Simulation summary

With DFT (LDA), we obtain for Y3GaSc6N10 (Pm) (remark: doubtful: it includes the strain energy of another functional's geometry) an energy of mixing from Y2Sc3N5 and Ga2Sc3N5 in the C2/m structure of 24.63 meV/atom.